Formula; Space group; Case; Method; ΔE_f [eV atom⁻¹]; expt.
NdOH; P21/m; -; DFT-r2SCAN; -2.32; -
YCo₃Rh₂; #191; -; DFT-PBE; -0.17; -
Sr₃YFe₄O₁₂; #38; -; r²SCAN+U; -2.31; -
CuBF₅; #4; -; DFT-r2SCAN; -2.47; -
Ba₄OTe₃; #129; -; DFT-r2SCAN; -2.30; -
CoO₂; #63; -; r²SCAN+U; -0.67; -
AuIrF₈; #10; -; DFT-PBE; -1.21; -
OsC₂O₂I₃; #8; -; r²SCAN+rVV10; -0.48; -
Rb₉Mn₂Se₄Br₅; #139; -; r²SCAN+rVV10; -1.58; -
La5Al8; Immm; -; DFT-r2SCAN; -0.48; -
Re2N; P63/mmc; -; DFT-r2SCAN; -0.04; Re2N (phase not stated): formation enthalpy 1 kcal/mol (298 K)
CsHf₂Se₆; #71; -; DFT-HSE06; -1.27; -
Tl₂PtS₂; #157; -; r²SCAN+rVV10; -0.40; -
CaHfF₆; #63; -; DFT-HSE06; -4.01; -
BaSnTeO₆; #149; -; DFT-PBE; -1.76; -
CsAg2Sc3Te6; C2/m; -; HSEsol; -1.16; -
La₂MgPd₂; #127; -; DFT-PBE; -0.72; -
SrCaMo2O6; P21/m; -; r²SCAN+U; -2.62; -
Cr₃Si₂O₇; #164; -; r²SCAN+U; -2.39; -
K₂Mn₃S₄; #49; -; r²SCAN+rVV10; -1.12; -
spinel FeGa₂O₄; -; -; r²SCAN+rVV10; -1.91; -
TaNiAl; #63; -; DFT-r2SCAN; -0.49; -
MoTeSe; #156; -; r²SCAN+rVV10; -0.50; -
LuTaO₄; #109; -; r²SCANh; -3.46; -
TiFeGe; #62; spin-paired calculation; DFT-r2SCAN; -0.38; -
EuSn₃; #221; -; DFT-PBE; -0.51; formation enthalpy -50.48 kcal/mol (AuCu3 type)
CuMg₂CrSe₄; #65; -; r²SCAN+rVV10; -0.95; -
Zr2OCl; P-3m1; -; r²SCAN+rVV10; -2.08; -
Cu₅Fe₃S₇; #146; -; DFT-r2SCAN; -0.44; -
Sr₃Cr₄O₇; #139; -; r²SCAN+U; -2.24; -
LiAgIn₂Se₄; #17; -; r²SCAN+rVV10; -0.76; -
Pt₂C₂O₂Cl₃; #1; spin-paired calculation; r²SCAN+D4; -0.63; -